Calculated properties

## SnMn<sub>3</sub>N (space group Pm-3m), C incorporated on the N sublattice, 1/7 substitution
PBEsol+DMFT results
maximum long-time d-shell magnetic moment in the paramagnetic phase: 1.372 Bohr magnetons
largest instantaneous d-shell magnetic moment: 2.356 Bohr magnetons

## MnMgF<sub>4</sub> (010) surface (space group C2/c), thickness t = 10.8 Å
PBEsol+DMFT results
maximum long-time d-shell magnetic moment in the paramagnetic phase: 4.924 Bohr magnetons
largest instantaneous d-shell magnetic moment: 4.932 Bohr magnetons

## SrCo2Ga2 (space group I4/mmm), (100) surface, 8.3 Å film
PBEsol+DMFT results
maximum long-time d-shell magnetic moment in the paramagnetic phase: 0.692 Bohr magnetons
largest instantaneous d-shell magnetic moment: 1.476 Bohr magnetons
mass enhancement m*/m: 1.953

## SnRhZrLi (110) surface (space group F-43m), thickness t = 6.8 Å
PBEsol+DMFT results
maximum long-time d-shell magnetic moment in the paramagnetic phase: 0.039 Bohr magnetons
largest instantaneous d-shell magnetic moment: 1.209 Bohr magnetons
mass enhancement m*/m: 1.020

## MnIn<sub>2</sub>AlZn<sub>2</sub>S<sub>8</sub> (space group C2/m)
PBEsol+DMFT results
maximum long-time d-shell magnetic moment in the paramagnetic phase: 3.943 Bohr magnetons
largest instantaneous d-shell magnetic moment: 4.068 Bohr magnetons

## Co<sub>3</sub>IrSi<sub>2</sub> (space group Pmc2<sub>1</sub>)
PBEsol+DMFT results
maximum long-time d-shell magnetic moment in the paramagnetic phase: 0.415 Bohr magnetons
largest instantaneous d-shell magnetic moment: 1.444 Bohr magnetons

## L10 CoNi (space group P4/mmm), neutral Co vacancy, 32-atom cell
PBEsol+DMFT results
maximum long-time d-shell magnetic moment in the paramagnetic phase: 1.205 Bohr magnetons
largest instantaneous d-shell magnetic moment: 1.739 Bohr magnetons

## Mn3Sb, (111) film, about 9 Å thick
PBEsol+DMFT results
maximum long-time d-shell magnetic moment in the paramagnetic phase: 3.081 Bohr magnetons
largest instantaneous d-shell magnetic moment: 3.343 Bohr magnetons

## NbCrCN (space group P4/mmm)
PBEsol+DMFT results
maximum long-time d-shell magnetic moment in the paramagnetic phase: 2.613 Bohr magnetons
largest instantaneous d-shell magnetic moment: 2.994 Bohr magnetons

## Ni<sub>2</sub>Pd<sub>4</sub>Si<sub>5</sub>Ge<sub>3</sub> (space group Cm)
PBEsol+DMFT results
maximum long-time d-shell magnetic moment in the paramagnetic phase: 0.018 Bohr magnetons
largest instantaneous d-shell magnetic moment: 0.973 Bohr magnetons
mass enhancement m*/m: 1.044

## FeMnSr<sub>2</sub>O<sub>6</sub> (space group P4/mmm), neutral interstitial B, supercell of 40 atoms
PBEsol+DMFT results
maximum long-time d-shell magnetic moment in the paramagnetic phase: 4.247 Bohr magnetons
largest instantaneous d-shell magnetic moment: 4.336 Bohr magnetons

## AlMnF<sub>5</sub> (space group Cmcm), Ga incorporated on the Al sublattice, 1/6 substitution
PBEsol+DMFT results
maximum long-time d-shell magnetic moment in the paramagnetic phase: 4.925 Bohr magnetons
largest instantaneous d-shell magnetic moment: 4.932 Bohr magnetons

## Hf2VSnSe8 (space group P2/m)
PBEsol+DMFT results
remark: not the ground state
maximum long-time d-shell magnetic moment in the paramagnetic phase: 1.164 Bohr magnetons
largest instantaneous d-shell magnetic moment: 2.003 Bohr magnetons
mass enhancement m*/m: 1.863

## Ru<sub>3</sub>MnV<sub>2</sub> (space group P4/mmm)
PBEsol+DMFT results
remark: not the ground state
maximum long-time d-shell magnetic moment in the paramagnetic phase: 3.597 Bohr magnetons
largest instantaneous d-shell magnetic moment: 3.761 Bohr magnetons

## MoTiV<sub>2</sub>S<sub>8</sub> (space group Pmm2)
PBEsol+DMFT results
maximum long-time d-shell magnetic moment in the paramagnetic phase: 0.667 Bohr magnetons
largest instantaneous d-shell magnetic moment: 1.833 Bohr magnetons

## ZnNi<sub>4</sub> (space group I4/m)
PBEsol+DMFT results
maximum long-time d-shell magnetic moment in the paramagnetic phase: 0.218 Bohr magnetons
largest instantaneous d-shell magnetic moment: 0.997 Bohr magnetons
mass enhancement m*/m: 2.014